Bi₃SbS₂Se₂Te₂ (Pm, monoclinic)
functional: rev-vdW-DF2
enthalpy of mixing ΔH_mix from the P21/m end members Sb₂SSeTe and Bi₂SSeTe: 6.772 meV per atom